crystal  symmetry  theory  result
Cs2 Se3 V1  Cmcm  r²SCAN+rVV10  mean Bader basin volume (Cs) 38.4 Å³; mean Bader basin volume (V) 10.9 Å³; mean Bader basin volume (Se) 37.8 Å³
Rb2RuCl4F2  C2/m  r²SCAN+rVV10  mean Bader basin volume (Rb) 26.0 Å³; mean Bader basin volume (Ru) 11.7 Å³; mean Bader basin volume (Cl) 30.0 Å³; mean Bader basin volume (F) 16.6 Å³
Mg2Ga5  C2/m  DFT-r2SCAN  mean Bader basin volume (Mg) 6.5 Å³; mean Bader basin volume (Ga) 22.7 Å³
Ba2Ir7O18  P-1  DFT-r2SCAN  mean Bader basin volume (Ba) 22.1 Å³; mean Bader basin volume (Ir) 11.8 Å³; mean Bader basin volume (O) 11.2 Å³
Ir1 Ru2 V1  P1  DFT-r2SCAN  mean Bader basin volume (V) 9.0 Å³; mean Bader basin volume (Ru) 14.5 Å³; mean Bader basin volume (Ir) 16.3 Å³
Mo1 Ta1 Ti1  P3m1  DFT-r2SCAN  mean Bader basin volume (Ti) 10.9 Å³; mean Bader basin volume (Ta) 18.9 Å³; mean Bader basin volume (Mo) 20.4 Å³
DyNi12B6  R-3m  DFT-r2SCAN  mean Bader basin volume (Dy) 15.7 Å³; mean Bader basin volume (Ni) 10.4 Å³; mean Bader basin volume (B) 7.8 Å³
Pu2C3-type Ce2C3  -  DFT-r2SCAN  mean Bader basin volume (Ce) 18.6 Å³; mean Bader basin volume (C) 12.3 Å³
Co1 Cu1 S2  P21/m  DFT-r2SCAN  mean Bader basin volume (Cu) 17.5 Å³; mean Bader basin volume (Co) 9.1 Å³; mean Bader basin volume (S) 18.8 Å³
S2 Ta1  R-3m  r²SCAN+rVV10  mean Bader basin volume (Ta) 12.1 Å³; mean Bader basin volume (S) 23.5 Å³
Ni5 Pt6 Ti1  Cmmm  DFT-r2SCAN  mean Bader basin volume (Ti) 8.4 Å³; mean Bader basin volume (Ni) 10.3 Å³; mean Bader basin volume (Pt) 16.8 Å³
Cu2 Ni2 Zn3  Cmmm  DFT-r2SCAN  mean Bader basin volume (Ni) 12.1 Å³; mean Bader basin volume (Cu) 12.5 Å³; mean Bader basin volume (Zn) 11.6 Å³
Cs2Al2ZrMo6O24  P-1  DFT-r2SCAN  mean Bader basin volume (Cs) 36.1 Å³; mean Bader basin volume (Al) 3.2 Å³; mean Bader basin volume (Zr) 10.1 Å³; mean Bader basin volume (Mo) 11.0 Å³; mean Bader basin volume (O) 17.2 Å³
La8Ag2Sn  C2/m  DFT-r2SCAN  mean Bader basin volume (La) 30.3 Å³; mean Bader basin volume (Ag) 33.8 Å³; mean Bader basin volume (Sn) 43.5 Å³
C1 Sb1 Sc2  P63/mmc  DFT-r2SCAN  mean Bader basin volume (Sc) 10.7 Å³; mean Bader basin volume (C) 18.5 Å³; mean Bader basin volume (Sb) 32.1 Å³
Ca1 Cu2 La2 O7  I4/mmm  DFT-r2SCAN  mean Bader basin volume (Ca) 12.3 Å³; mean Bader basin volume (La) 17.6 Å³; mean Bader basin volume (Cu) 7.1 Å³; mean Bader basin volume (O) 12.2 Å³
Co1 Fe4 Rh1  C2/m  DFT-r2SCAN  mean Bader basin volume (Fe) 11.3 Å³; mean Bader basin volume (Co) 12.1 Å³; mean Bader basin volume (Rh) 16.2 Å³
In4 K14 O13  P21/c  DFT-r2SCAN  mean Bader basin volume (K) 21.7 Å³; mean Bader basin volume (In) 15.5 Å³; mean Bader basin volume (O) 20.6 Å³
P3 Pd6 Sr2  P-62m  DFT-r2SCAN  mean Bader basin volume (Sr) 16.8 Å³; mean Bader basin volume (Pd) 18.7 Å³; mean Bader basin volume (P) 18.0 Å³
Co3Si2O5(OH)4  P31m  r²SCAN+U+rVV10  mean Bader basin volume (Co) 8.9 Å³; mean Bader basin volume (H) 2.7 Å³; mean Bader basin volume (Si) 2.8 Å³; mean Bader basin volume (O) 14.8 Å³
KBeAcF6  P21/m  DFT-r2SCAN  mean Bader basin volume (K) 20.1 Å³; mean Bader basin volume (Be) 1.3 Å³; mean Bader basin volume (Ac) 21.0 Å³; mean Bader basin volume (F) 15.9 Å³
C9H11N3O2S  P-1  r²SCAN+rVV10  mean Bader basin volume (C) 9.1 Å³; mean Bader basin volume (H) 5.3 Å³; mean Bader basin volume (O) 14.1 Å³; mean Bader basin volume (N) 14.3 Å³; mean Bader basin volume (S) 31.6 Å³
Ga1 Sr3 Zn1  Cmcm  r²SCAN+rVV10  mean Bader basin volume (Sr) 26.2 Å³; mean Bader basin volume (Zn) 42.4 Å³; mean Bader basin volume (Ga) 46.3 Å³
Ba2 K1 O5 Pa1  Immm  DFT-r2SCAN  mean Bader basin volume (K) 23.3 Å³; mean Bader basin volume (Ba) 26.2 Å³; mean Bader basin volume (Pa) 15.6 Å³; mean Bader basin volume (O) 17.9 Å³
K2Zn2Mo3O12  P21/c  DFT-r2SCAN  mean Bader basin volume (K) 20.1 Å³; mean Bader basin volume (Zn) 8.8 Å³; mean Bader basin volume (Mo) 10.8 Å³; mean Bader basin volume (O) 16.4 Å³
ThCr2Si2-type LaCo2Si2  -  DFT-r2SCAN  mean Bader basin volume (La) 20.1 Å³; mean Bader basin volume (Co) 14.1 Å³; mean Bader basin volume (Si) 16.4 Å³
C14H13NO5  P-1  r²SCAN+rVV10  mean Bader basin volume (C) 8.5 Å³; mean Bader basin volume (H) 6.3 Å³; mean Bader basin volume (O) 16.4 Å³; mean Bader basin volume (N) 11.6 Å³
Ba6 N1 P2 S1  P21/c  r²SCAN+rVV10  mean Bader basin volume (Ba) 31.5 Å³; mean Bader basin volume (P) 44.0 Å³; mean Bader basin volume (N) 20.5 Å³; mean Bader basin volume (S) 34.1 Å³
S3 Ta1  P21/m  r²SCAN+rVV10  mean Bader basin volume (Ta) 11.5 Å³; mean Bader basin volume (S) 20.2 Å³
ScAu6Zn6  Immm  DFT-r2SCAN  mean Bader basin volume (Sc) 11.4 Å³; mean Bader basin volume (Au) 21.7 Å³; mean Bader basin volume (Zn) 11.6 Å³
Au1 Rh1 Se3 Sn1  Cmcm  DFT-r2SCAN  mean Bader basin volume (Au) 27.1 Å³; mean Bader basin volume (Rh) 16.0 Å³; mean Bader basin volume (Sn) 20.7 Å³; mean Bader basin volume (Se) 24.7 Å³
Cu1 In1 Se2 Te1 Zr1  Cmcm  r²SCAN+rVV10  mean Bader basin volume (Cu) 13.9 Å³; mean Bader basin volume (In) 26.7 Å³; mean Bader basin volume (Zr) 14.0 Å³; mean Bader basin volume (Te) 33.3 Å³; mean Bader basin volume (Se) 30.8 Å³